Simulation summary

the gas-phase dissociative ionization e⁻ + GaH(OMe)2 → GaH(OMe)⁺ + OCH3 + 2 e⁻ was studied in ωB97M-V//ωB97X-D3(BJ) (remark: not checked against measurements), where its minimum energy thermochemically required for the reaction at 0 K equals 10.86 eV.
the gas-phase dissociative electron attachment e⁻ + LiI → Li⁻ + I was studied in PBE0-D3(BJ)//ωB97X-D3(BJ) (remark: not checked against measurements), where its minimum energy thermochemically required for the reaction at 0 K equals 2.91 eV.
the gas-phase dissociative electron attachment e⁻ + WO2(OH) → WO(OH) + O⁻ was studied in B2GP-PLYP-D3(BJ)//ωB97X-D3(BJ) (remark: not checked against measurements), where its minimum energy thermochemically required for the reaction at 0 K equals 6.02 eV.
Within B2GP-PLYP-D3(BJ)//ωB97X-D3(BJ), the gas-phase dissociative ionization e⁻ + Si(NH3) → Si⁺ + NH3 + 2 e⁻ (remark: not checked against measurements) is found to have a minimum energy thermochemically required for the reaction at 0 K of 8.91 eV.